Simulation summary

Formula & Case & Theory & Remark & Result \\
\hline
clean Si(001)-2×1 & reaction AsH3(g) → AsH2* + H* (dissociative adsorption; AsH2 goes to the Si atom and H to the Ge atom) at the two atoms of one dimer (bare Si and bare Ge), 2.36 nm² cell & transition-state theory on r²SCAN+rVV10 & this method missed its lab check on barriers & log10 of the rate constant of crossing the barrier in s⁻¹ (from the adsorbed state, 800 °C) 9.6; log10 of the rate constant of crossing the barrier in s⁻¹ (from the adsorbed state, 1000 °C) 10.1 \\
Si(100)-(2×1):Cl with one Cl on each dimer atom & etch step (*Si)GeCl3 + Cl(g) → *Si• + GeCl4(g) (Cl• breaking the last Ge-Si back bond, from the Ge side; once the site has reacted with 2 Cl2; Ge in place of the reacting Si atom), 1.18 nm^2 surface supercell & transition-state theory on rev-vdW-DF2//r²SCAN+rVV10 & r2SCAN+rVV10 missed its lab check on barriers; a lower path may exist; includes the strain of a crowded layer; semilocal DFT tends to lower or remove radicals' barriers & log10 of the rate constant of crossing the barrier in s⁻¹ (from the adsorbed state, 25 °C) 7.4; log10 of the rate constant of crossing the barrier in s⁻¹ (from the adsorbed state, 250 °C) 9.5; log10 of the rate constant of crossing the barrier in s⁻¹ (from the adsorbed state, 600 °C) 10.6 \\
hydroxylated α-cristobalite SiO$_2$(101) with 4.9 single silanols per nm² & reaction O-SiH(NMe2)2* + O3 → O-Si(NMe2)2(OOOH)* (oxidant's insertion; following O-H* + SiH(NMe2)3 → O-SiH(NMe2)2* + HNMe2; the grafted Si is bonded to one O of the surface), periodic surface cell, 1.63 nm² & transition-state theory on rev-vdW-DF2//r²SCAN+rVV10 & not checked against measurements; one determinant describes ozone poorly & log10 of the rate constant of crossing the barrier in s⁻¹ (from the adsorbed state, 300 °C) 10.4; log10 of the rate constant of crossing the barrier in s⁻¹ (from the adsorbed state, 400 °C) 11.0 \\
clean Si(001)-(2×1) surface & reaction Si2H6(g) → Si2H5* + H* (dissociative adsorption; Si2H5 goes to the Ga atom and H to the Si atom) at the two atoms of one dimer (bare Si and bare Ga), periodic surface cell, 2.36 nm² & transition-state theory on rev-vdW-DF2//r²SCAN+rVV10 & r2SCAN+rVV10 missed its lab check on barriers; one fragment hasn't reached its own site & log10 of the rate constant of crossing the barrier in s⁻¹ (from the adsorbed state, 800 °C) 10.1; log10 of the rate constant of crossing the barrier in s⁻¹ (from the adsorbed state, 1000 °C) 10.4 \\